Formula; Symmetry; Case; Theory; Remark; Result
ordered Zn0.5Cd0.5Te; No. 160; -; DFT-PBEsol; -; V/N 31 A^3/atom
Pd5Ni7; No. 65; -; EAM (force field); -; lowest Γ-point phonon frequency excluding acoustic modes (imaginary reported as negative) 65.17 cm-1
CuSn2Sb3; No. 8; +0.5% biaxial strain in the (001) plane; DFT-PBEsol; -; V/N 31 A^3/atom
V6MnCo; No. 65; Cmmm order; SOGGA; doubtful: it includes the strain energy of another functional's geometry; formation energy per atom -0.2 eV per atom